Simulation summary

Ru(0001) with 1 ML of H in fcc sites, surface Ru atom (bonded to 3 H and 9 Ru, and to Al of the adsorbate; 0.1 Å above the adsorbate-free surface's top heavy atom) beside intact adsorbed AlCl3, at a coverage of 0.99/nm²; r²SCAN ΔSCF on r²SCAN+rVV10 geometries (remark: its lab check passed, but had no case like this); Ru 3d5/2 core-level binding energy relative to E_F (calibrated against one experimental peak): 279.77 eV; Ru 3d5/2 binding energy shift relative to the substrate peak: -0.22 eV; initial-state term of ΔE_B(Ru 3d5/2) relative to the substrate line: -0.27 eV; final-state contribution to the Ru 3d5/2 core-level shift relative to the substrate peak: 0.05 eV
clean (110) surface of RuAl, surface Ru atom (bonded to 6 Al and 4 Ru, and to C and Ru of the adsorbate; 0.1 Å above the adsorbate-free surface's top heavy atom) beside reacted RuCp2 (split into C10H9Ru (on Al and Ru) and H (on Ru)), at a coverage of 1.00/nm²; r²SCAN ΔSCF on r²SCAN+rVV10 geometries (remark: its lab check passed, but had no case like this; its calibration, in a metal, may not carry over; other products may be lower); Ru 3d5/2 core-level binding energy relative to E_F (calibrated against one experimental peak): 278.81 eV